Calculations on the gas-phase dissociative electron attachment e⁻ + BF3(OMe2) → BF2(OMe2)⁻ (as loosely held pieces) + F with B2GP-PLYP-D3(BJ)//ωB97X-D3(BJ) (remark: not checked against measurements) yield a thermodynamic threshold energy at 0 K of 6.58 eV.
Calculations on a Zn atom (bonded to 4 O; 2.53 Å from the defect) at interstitial H (charge -1; as a hydroxyl; nearest metals Ga at 2.4 Å, Ga at 2.5 Å, Zn at 2.5 Å, Zn at 2.7 Å and In at 2.9 Å) in amorphous InGaZnO4 of low density (5.53 g/cm³) with r2SCAN meta-GGA (remark: not checked against measurements; a learned potential made the glass; metals trap two of the electrons, and in HSE06 such forms are almost never as stable as charge +1; includes a lasting rearrangement of the glass; without the cell's charged background, about 0.2 eV higher per unit of positive charge; with the core hole its sign may differ) yield an initial-state Zn 1s binding energy relative to the average for zinc in the defect-free film of -0.29 eV and a change in the atom's initial-state Zn 1s binding energy on introducing the defect of 0.34 eV.
Calculations on an O atom (neighbours Ga at 1.82 Å (which has 4 O), Zn at 1.93 Å (4 O), In at 2.04 Å (5 O)) in amorphous mixed oxide of indium, gallium and zinc in the atomic proportions 1:1:2 (quenched structure 5, no defects) with r2SCAN meta-GGA (remark: not checked against measurements; a learned potential made the glass) yield an initial-state O 1s binding energy relative to the average for oxygen in the defect-free film of -0.56 eV.
With PBEsol ΔSCF on r2SCAN+rVV10 geometries, we obtain for an F atom (in F5W; bonded to W; accepting an H bond from O; one of 5 alike) of the adsorbed product of the step O-H* + WF6 → O-WF5* + HF on (101)-oriented α-cristobalite SiO$_2$ with a single-silanol surface concentration of 4.9 × 10¹⁴ cm⁻² (coverage 0.61 × 10¹⁴ cm⁻²) (remark: not checked against measurements; the product may have lower forms; less sure, as electrons probably drifted into a level that the hole pulls down) a F 1s core-level shift with respect to W-bound F in gaseous WF$_6$ of -1.27 eV.
With ωB97M-V//ωB97X-D3(BJ), we obtain for gaseous NbMe (name: methylniobium) a spin multiplicity of the lowest electronic state of 5.
Calculations on the band of the antisymmetric Mo-O stretch of O bonded to Mo and Ru (one mode per cell) at the reacting site after the step MoO2Cl2 → MoO2Cl* + Cl* on pristine Ru(0001) (cell covering 1.0 square nanometres) with GGA-PBEsol (remark: such values missed their lab check in r2SCAN+rVV10; the product may have lower forms) yield an ω$_{harm}$ of 745 cm⁻¹.
Calculations on one Pt atom on suspended graphene containing a single C vacancy with r2SCAN+rVV10 (remark: not checked against measurements; leaving the opening costs more) yield an activation energy for penetration of the sheet from the site where it lands of 3.18 eV.
Calculations on an O atom (bonded to 4 In; 2.59 Å from the defect) at an O vacancy (charge 0; the missing O was bonded to 2 In and 2 Zn; nearest metals In at 2.1 Å, Zn at 2.1 Å, Zn at 2.6 Å, In at 3.2 Å and In at 3.5 Å) in amorphous mixed oxide of indium, gallium and zinc in the atomic proportions 4:2:3 with r2SCAN meta-GGA (remark: not checked against measurements; a learned potential made the glass; it may ionize in a larger cell; includes a lasting rearrangement of the glass; with the core hole its sign may differ) yield an initial-state O 1s binding energy relative to the average for oxygen in the defect-free film of 0.32 eV and a change in the atom's initial-state O 1s binding energy on introducing the defect of 0.42 eV.